Calculated properties

According to SevenNet-0 (machine-learned potential), Ba2Cu2SO3 [Fmmm, #69] has a formation energy per atom of -1.41 eV per atom. At the r2SCAN level, LiBa5Nb4O15 [R-3m, #166] shows a formation energy per atom of -3.14 eV per atom. At the PBEsol level, Ti2NbAl3 [P-3m1, #164] shows a formation energy per atom of -0.28 eV per atom. According to LDA, Ba2MnSi3 [Fmmm] (remark: doubtful: it includes the strain energy of another functional's geometry) has a formation energy per atom of -0.19 eV per atom. At the optB88-vdW level, Sr2LaYO8 [Cm, #8] shows a formation energy per atom of -2.74 eV per atom. According to LAK, Al2ScCd [I4/mmm, #139] (remark: doubtful: it includes the strain energy of another functional's geometry) has a formation energy per atom of -0.26 eV per atom. According to r2SCAN, BaGa4O7 [C2/c, #15] has a formation energy per atom of -2.29 eV per atom. At the r2SCAN+D4 level, Cs2Br2ClF3 [P3m1, #156] (remark: doubtful: it includes the strain energy of another functional's geometry) shows a formation energy per atom of -1.79 eV per atom. According to r2SCAN+D3(BJ), BiSbSe4 [P-1, #2] has a formation energy per atom of -0.28 eV per atom. At the HSE06 level, RhGeTe [Pbca, #61] (remark: doubtful: it includes the strain energy of another functional's geometry) shows a formation energy per atom of -0.69 eV per atom. According to r2SCAN, BiSb6As [R3m] has a formation energy per atom of 0.02 eV per atom. At the r2SCAN level, BaNi3Zn2 [P6/mmm, #191] shows a formation energy per atom of -0.10 eV per atom.